Task: estimate the r2SCAN ΔSCF on r2SCAN+rVV10 geometries result for a W atom (in C12H30N4W; bonded to 4 N, and to N of the surface) of reacted W(NtBu)2(NMe2)2 (split into C10H24N3W (on N and Ta) and C2H6N (on Ta)) on clean c-TaN(100) with a distorted structure (surface coverage 0.65 nm⁻²) (remark: its lab check passed, but had no case like this; the thin slab distorts; the surface is metastable, as it has a lower form; the slab is probably too thin, so it may be 0.4 eV off; its calibration, in a metal, may not carry over; other products may be lower; less sure for a transition metal in a compound).
Answer: W 4f7/2 core-level binding energy relative to EF (calibrated against one experimental peak) 32.54 eV

Q: What does GGA-PBEsol give for argon at the Σ3 (111)[1-10] symmetric tilt grain boundary in fcc copper (0.66 nm² per solute atom) (remark: the same calculation in r2SCAN missed its lab check)?
A: The segregation energy at the preferred site with respect to the substitutional position in bulk Cu (negative = exothermic) is 0.04 eV.

Q: What does HSE give for Cd replacing Ga neighboring Cd replacing Ga in GaN (charge +1, spin 3/2, about C1 symmetry, nucleus: Ga with 4 N at 1.94 Å, 5.18 Å from the atom with the most spin) (remark: the isotropic part lacks core polarization)?
A: The A_iso(⁶⁹Ga) is -31.4 MHz and the ⁶⁹Ga anisotropic hyperfine parameter b (A∥ = a + 2b) is 0.59 MHz.

Q: What does HSE06 on r2SCAN geometries give for an O atom (bonded to 2 Ga and 1 Zn; 3.06 Å from the defect) at interstitial H (charge +1; as a hydroxyl; nearest metals Ga at 2.3 Å, Zn at 2.6 Å, Zn at 2.6 Å, Ga at 3.0 Å and Zn at 3.3 Å) in amorphous Ga-Zn oxide (Ga:Zn = 2:1) (remark: such values missed their lab check; a learned potential made the glass)?
A: The ¹⁷O quadrupole coupling constant (C_Q) is 5.02 MHz.

Task: estimate the transition-state theory on r2SCAN+rVV10 result for the reaction O-Ta(NMe2)4* → O-Ta(NMe2)2(NMeCH2)* + HNMe2 (hydrogen transfer between ligands; following O-H* + Ta(NMe2)5 → O-Ta(NMe2)4* + HNMe2; the grafted Ta is bonded to one O of the surface) on (101) face of α-cristobalite (SiO2) bearing 4.9 single silanols (≡Si–OH) per square nanometre (cell area 1.63 nm²) (remark: not checked against measurements; a lower path may exist).
Answer: decimal log of the per-second rate constant for surmounting the reaction barrier at 100 °C -6.9, decimal log of the per-second rate constant for surmounting the reaction barrier at 200 °C -2.7, decimal log of the per-second rate constant for surmounting the reaction barrier at 300 °C 0.0 and decimal log of the per-second rate constant for surmounting the reaction barrier at 400 °C 2.0

Q: What does r2SCAN+rVV10 give for dimethylaminotrimethylsilane adsorbed on the bare (100) surface of ZrN (intact molecule, surface coverage 0.73 nm^-2) (remark: this method missed its lab check)?
A: The electronic adsorption energy ΔE_ads, exothermic negative is -1.38 eV.

Q: What does DD-PBE0 on r2SCAN geometries give for an Mo atom inserted into amorphous Hf2Si2O5N2 (charge state +4, EF at midgap, averaged over the lowest-energy site of each cell) (remark: not checked against measurements; a learned potential made the glass)?
A: The E_sol vs. isolated Mo atom is -2.45 eV.

Task: estimate the binary-encounter-Bethe (BEB) theory on G0W0 levels//ωB97X-D3(BJ) result for gaseous SiMe2F (name: fluorodimethylsilicon) (remark: not checked against measurements).
Answer: total electron ionization cross section at 70 eV 10.4 Å², total electron ionization cross section at 100 eV 10.2 Å², total electron ionization cross section at 200 eV 8.19 Å², total electron ionization cross section at 500 eV 4.86 Å² and total electron ionization cross section at 1000 eV 2.96 Å²

Task: estimate the GGA-PBEsol result for interstitial F atom at a prismatic edge dislocation with b = 1/3⟨11-20⟩ in Zr [#194] (dislocation with 1/3⟨11-20⟩ Burgers vector on the (1-100) slip plane, line sense along [0001], supercell length 10.2 Å per defect along the line) (remark: the same calculation in r2SCAN missed its lab check in other metals).
Answer: defect–dislocation binding energy, positive for attraction 0.19 eV

Q: What does DD-r2SCAN give for antisite Ga on the P sublattice in GaP (spin magnetic moments of 3 and 2 μB in charge states +1 and 0, respectively) (remark: the spin is unsure; such values missed their lab check)?
A: The vertical photoluminescence energy for electron capture at charge +1 is 1.60 eV, the vertical photoionization energy for electron emission from charge state 0 is 2.18 eV, the classical (Franck-Condon) emission energy for radiative hole capture at charge 0 is 0.18 eV and the vertical photoionization energy for hole emission from charge state +1 is 0.75 eV.

Q: What does ωB97M-V//ωB97X-D3(BJ) give for the oxidative addition reaction IrH(CO)3 + HI → IrH2I(CO)3 in the gas phase (remark: this method missed its lab check on activation energies)?
A: The ΔH‡(298 K) relative to separated reactants on the singlet surface is -18.3 kJ mol⁻¹.

Task: estimate the r²SCAN result for a Zn atom (bonded to 3 O; to 4 O without the defect; 1.85 Å from the defect) at an O vacancy (charge 0; the missing O was bonded to 1 In and 3 Zn; nearest metals In at 1.7 Å, Zn at 1.8 Å, Zn at 2.1 Å, Zn at 2.5 Å and In at 3.3 Å) in amorphous In-Zn-O with In:Zn = 1:3 (remark: not checked against measurements; a learned potential made the glass; it may ionize in a larger cell; with the core hole its sign may differ).
Answer: Zn 1s binding energy shift without final-state effects, relative to the Zn average in the defect-free film 0.58 eV and change in the atom's initial-state Zn 1s binding energy on introducing the defect 0.74 eV